With r2SCAN+rVV10, we obtain for K2Al2Si3S10 [#43] an electric field gradient (EFG) V_zz at potassium nuclei of 0.64 ×10²¹ V/m², a K-site field-gradient asymmetry parameter of 0.32, an unsigned quadrupole coupling constant (QCC) of K of 0.932 MHz, a K NQR frequency ν_NQR (highest line) of 0.474 MHz, an electric field gradient (EFG) V_zz at aluminum nuclei of 1.09 ×10²¹ V/m² and an Al-site field-gradient asymmetry parameter of 0.31.

Calculations on SrAg2F4 [#12] with r2SCAN meta-GGA yield a m_e*[010] of 0.58 mₑ, an effective mass of electrons at an angle of 2° to the crystallographic c axis of 0.62 mₑ and an electron eff. mass (2° off the (100) normal) of 0.79 mₑ.

With r2SCAN meta-GGA, we obtain for CsRh2F7 [C2/c] a Cs 5p electron count per atom (filled states) of 5.9, an occupied Cs 5p band center relative to the valence band maximum of -5.61 eV, a Rh 4d electron count per atom (filled states) of 7.1, an occupied Rh 4d band center relative to the valence band maximum of -2.11 eV, a F 2p electron count per atom (filled states) of 5.6 and an occupied F 2p band center relative to the valence band maximum of -4.54 eV.

Calculations on CaScMg2Pd4 [#166] with r2SCAN meta-GGA yield a width of the hyperbolic region of 0.00 eV and a mean imaginary dielectric constant ε₂ due to interband transitions at wavelengths of 800 to 2500 nm of 25.

With r2SCAN+rVV10, we obtain for C5H5BrN2 [#14] a m_e*[010] of 3.5 mₑ and an electron mass 8° off the a-axis of 23 mₑ.

Calculations on Ti2VMo6 [C2/m] with r2SCAN meta-GGA yield a density of electronic states at ε_F of 0.76 per eV per atom.

With r2SCAN meta-GGA, we obtain for MnRuPdAl [F-43m] a closest Mn–Pd contact distance of 2.62 Å, a closest Mn–Ru contact distance of 2.62 Å and a closest Ru–Al contact distance of 2.62 Å.

Calculations on LaRuGe2 [#62] with r2SCAN meta-GGA yield a closest Ru–Ge contact distance of 2.41 Å and a closest La–Ge contact distance of 3.10 Å.

With r2SCAN meta-GGA, we obtain for ZnMn5S8 [#216] an atomic volume of 19 Å^3/atom.

With r2SCAN meta-GGA, we obtain for hexagonal BiPO4 [#152] an electric field gradient (EFG) V_zz at bismuth nuclei of -15.9 ×10²¹ V/m², a Bi-site field-gradient asymmetry parameter of 0.81, an unsigned quadrupole coupling constant (QCC) of Bi of 162 MHz, a Bi NQR frequency ν_NQR (highest line) of 25.5 MHz, an electric field gradient (EFG) V_zz at phosphorus nuclei of -1.03 ×10²¹ V/m² and a P-site field-gradient asymmetry parameter of 0.64.

With r2SCAN+U, we obtain for NaAgPuCl6 [P-31c] a calculated direct gap E_g^dir of 1.04 eV and a calculated band gap with SOC of 1.05 eV.

With r2SCAN+rVV10, we obtain for SrAuScTe3 [P21/m] an atomic volume of 29 Å^3/atom.

With r2SCAN meta-GGA, we obtain for Fe2IrPt2 [#71] a mean Fe Bader volume of 9.6 Å^3, a mean Ir Bader volume of 17.4 Å^3 and a mean Pt Bader volume of 16.9 Å^3.

Calculations on K2Be(C2O4)2 [#62] with r2SCAN meta-GGA yield a ΔE_hull of 51 meV atom⁻¹, an E_coh per atom of 5.61 eV atom⁻¹ and a mass per unit volume of 2.22 g/cc.

With r2SCAN+rVV10, we obtain for ordered PbSe0.25S0.75 [#166] an atomic volume of 27 Å^3/atom.

With HSE06 hybrid DFT, we obtain for C4H7NO6 [P21/c] a calculated direct gap E_g^dir of 5.27 eV and a calculated band gap with SOC of 5.06 eV.

With r2SCAN meta-GGA, we obtain for Co2CrIn [Fm-3m] a shear modulus of 69.3 GPa, an elastic modulus (E) of 176 GPa, a Poisson's ratio (μ) of 0.27, a mass per unit volume of 8.65 g/cc, a K of 129 GPa and a universal anisotropic index of 1.9.

With r2SCAN+rVV10, we obtain for BaGeAs2 [#122] an in-plane (ab) hole effective mass of 0.50 mₑ and a c-axis hole effective mass of 0.17 mₑ.

Calculations on BaGdAgSe3 [#63] with r2SCAN+rVV10 yield an energy separation to the next valence band of the same spin of 0.00 eV.

With r2SCAN meta-GGA, we obtain for Ca2AgOsO6 [R3] a mean Ag Bader volume of 18.1 Å^3, a mean Ca Bader volume of 12.0 Å^3, a mean Os Bader volume of 9.7 Å^3 and a mean O Bader volume of 13.7 Å^3.

Calculations on Y2Pd4ZnSn3 [#115] with r2SCAN meta-GGA yield a ρλ along the worst axis of 29.4 ×10⁻¹⁶ Ω m².

With r2SCAN meta-GGA, we obtain for AgNi4Se8 [#216] an Ag 4d electron count per atom (filled states) of 9.7, an occupied Ag 4d band center relative to the Fermi level of -4.78 eV, a Ni 3d electron count per atom (filled states) of 8.6, an occupied Ni 3d band center relative to the Fermi level of -2.90 eV, a Se 4p electron count per atom (filled states) of 4.4 and an occupied Se 4p band center relative to the Fermi level of -3.75 eV.

With r2SCAN meta-GGA, we obtain for AcCoC2 [Amm2] a C 2p electron count per atom (filled states) of 3.2 and an occupied C 2p band center relative to the Fermi level of -4.85 eV.

Calculations on Na4Ni7(PO4)6 [Cm] with r2SCAN+U shifted to the HSE06 gap yield a direct absorption onset at α = 1 μm⁻¹ of 5.20 eV, a calculated absorption onset relative to the band gap of 0.44 eV, a direct absorption onset at α = 10 μm⁻¹ of 6.02 eV, a coefficient of direct absorption for 589 nm light of 0.00 per μm and an ideal PCE at 0.5 μm absorber thickness (direct transitions only) of 0.0 %.

Calculations on YScCu4 [#216] with r2SCAN meta-GGA yield a mean Y Bader volume of 15.3 Å^3, a mean Sc Bader volume of 12.1 Å^3 and a mean Cu Bader volume of 16.9 Å^3.

Calculations on MgRh4Zn2Si [P4/mmm] with r2SCAN meta-GGA yield an electric field gradient (EFG) V_zz at magnesium nuclei of -0.07 ×10²¹ V/m², a Mg-site field-gradient asymmetry parameter of 0.00, an unsigned quadrupole coupling constant (QCC) of Mg of 0.339 MHz, a Mg NQR frequency ν_NQR (highest line) of 0.102 MHz, an electric field gradient (EFG) V_zz at rhodium nuclei of -2.09 ×10²¹ V/m² and a Rh-site field-gradient asymmetry parameter of 0.59.

Calculations on MoFe4Rh [F-43m] with r2SCAN meta-GGA yield a net magnetic moment μ of 1.5 μB per atom.

With r2SCAN+rVV10, we obtain for C14H11N5 [#2] an E_f of 0.0 eV atom⁻¹.

Calculations on Ba3Sb2F [#63] with r2SCAN+rVV10 yield a closest Ba–F contact distance of 2.59 Å and a closest Ba–Sb contact distance of 3.51 Å.

With r2SCAN meta-GGA, we obtain for YMgInSn [#47] a ρλ along the worst axis of 14.3 ×10⁻¹⁶ Ω m².

With r2SCAN meta-GGA, we obtain for Ba2Pd4InSn [#164] a width of the hyperbolic region of 0.00 eV and a mean imaginary dielectric constant ε₂ due to interband transitions at wavelengths of 800 to 2500 nm of 13.

Calculations on Fe4ZnN [#15] with r2SCAN meta-GGA yield a Fe 3d electron count per atom (filled states) of 6.7, an occupied Fe 3d band center relative to the Fermi level of -2.90 eV, a Zn 3d electron count per atom (filled states) of 10, an occupied Zn 3d band center relative to the Fermi level of -7.60 eV, a N 2p electron count per atom (filled states) of 4.4 and an occupied N 2p band center relative to the Fermi level of -6.78 eV.